Calculated properties

formula	space group	system	functional	result	measured
YScSe3	#62	-	DFT-HSE06	computed band gap 2.1 eV	-
Nd3HO4	#51	-	DFT-r2SCAN	energy of formation -3.1 eV per atom	-
NaBeP	#194	-	DFT-r2SCAN	electronic permittivity by r2SCAN 6.55	-
Zr2VCr2Al	#63	-	DFT-r2SCAN	density 5.88 g/cm³; energy above competing phases 89 meV/atom; cohesive energy 4.55 eV/atom; states at Fermi level 0.90 per eV per atom	-
LaTaF8	#66	-	DFT-r2SCAN	energy of formation -3.8 eV per atom	-
LuAuAl	P-6m2	no spin	DFT-r2SCAN	shear modulus 55 GPa; Young's modulus 140 GPa	-
Al2CrSe2S2	#12	-	r²SCAN+rVV10	energy of formation -1.0 eV per atom	-
AgScO2	#194	-	DFT-PBE	energy of formation -2.3 eV per atom	-
ReB2-type tungsten diboride	#194	non-spin-polarized	DFT-PBE	shear modulus 260 GPa; Young's modulus 611 GPa	-
CrRe3B2	#65	-	DFT-r2SCAN	largest atomic moment 1.85 μB; magnetisation 0.00 T; size of the spin polarisation at Fermi level 0.0 %; lead of parallel spins over the best other order -118.6 meV per magnetic atom	-
Ba2AuO2I	#166	-	DFT-HSE06	computed band gap 3.5 eV	-
Cs2SnSb2	#72	-	r²SCAN+rVV10	density 4.49 g/cm³; energy above competing phases -2 meV/atom; cohesive energy 2.65 eV/atom	-
CsTiVF6	#216	-	DFT-r2SCAN	density 4.09 g/cm³; energy above competing phases 94 meV/atom; cohesive energy 4.99 eV/atom	-
Cu(NO3)2	Cmce	-	r²SCAN+rVV10	density 2.20 g/cm³; energy above competing phases 56 meV/atom; cohesive energy 3.78 eV/atom	-
Pt2CuAl	#123	-	DFT-r2SCAN	energy of formation -0.7 eV per atom	-
Cr3TeIBr6	#156	-	DFT-HSE06	computed least direct gap 2.31 eV	-
Ta2Os5CuB2	P4/mbm	-	DFT-PBE	shear modulus 112 GPa; Young's modulus 298 GPa	-
NaZn2AlSe4	#166	-	DFT-HSE06	computed band gap 2.7 eV	-
CsAlTe2	C2/c	-	r²SCAN+rVV10	bulk modulus 14 GPa	-
Nb6RhGe	Pm-3	-	DFT-PBE	energy of formation -0.3 eV per atom	-
Li2CrTiO4	#74	-	DFT-r2SCAN	largest atomic moment 2.28 μB; magnetisation 0.33 T; size of the spin polarisation at Fermi level 100 %; lead of parallel spins over the best other order 25.4 meV per magnetic atom	-
cesium uranate (Cs2UO4)	#139	-	DFT-PBE	density 6.26 g/cm³; energy above competing phases -97 meV/atom; cohesive energy 5.51 eV/atom	density = 6.6 g/cm³ (tetragonal, 298 K)
Rb2Sr(O2)2	Ibam	-	DD-r²SCANH with spin-orbit coupling	computed band gap 5.8 eV	-
MgTi2Sn	#131	-	DFT-r2SCAN	density 5.27 g/cm³; energy above competing phases 98 meV/atom; cohesive energy 3.78 eV/atom; states at Fermi level 0.77 per eV per atom	-